Calculated properties

Q: What does r2SCAN molecular dynamics give for one impact of a neutral 25 eV Ar atom on a-SiO2 with surface Si–CH3 groups (4.1 nm⁻²) (θi = 0°, b = 1.54 Å from O at −3.2 Å and 1.40 Å from O at −5.8 Å relative to the top, T_slab = 0 K, depth positive below the host's top atom and negative above) (remark: the total energy wasn't well conserved; one trajectory, not a mean; a learned potential made the glass)?
A: The Ek(slab) after 1.2 fs is 0.00 eV, the Ek(slab) after 7.1 fs is 0.00 eV, the Ek(slab) after 13 fs is 0.00 eV, the Ek(slab) after 18.9 fs is 0.01 eV, the Ek(slab) after 24.8 fs is 0.01 eV and the Ek(slab) after 30.7 fs is 0.01 eV.

Task: estimate the r2SCAN molecular dynamics result for one impact of a neutral 25 eV He atom on Si(100)-(2×1), with one Cl on each dimer atom (incident along the normal, aimed at a point 0.1 Å from the highest Si atom, on a line that passes 0.75 Å from Cl 1.9 Å above the top and 0.10 Å from Si at the top, slab at 0 K, depths below the host's highest atom, negative above it) (remark: one trajectory, not a mean).
Answer: Ek(slab) after 0.4 fs 0.00 eV, Ek(slab) after 2.2 fs 0.00 eV, Ek(slab) after 4.2 fs 0.01 eV, Ek(slab) after 6.3 fs 0.24 eV, Ek(slab) after 9 fs 1.88 eV and Ek(slab) after 11.2 fs 2.82 eV

Task: estimate the r2SCAN molecular dynamics result for one impact of a neutral 25 eV Ar atom on hydroxylated monoclinic HfO2(-111), with 2.3 terminal OH and 2.3 bridging OH per nm², after 4.6 exchanges per nm² of OH for Cl (incident along the normal, on a line that passes 0.71 Å from Cl 1.5 Å above the top and 0.86 Å from Hf 0.8 Å below the top, slab at 0 K, depths below the host's highest atom, negative above it) (remark: one trajectory, not a mean).
Answer: Ek(slab) after 219.7 fs 6.00 eV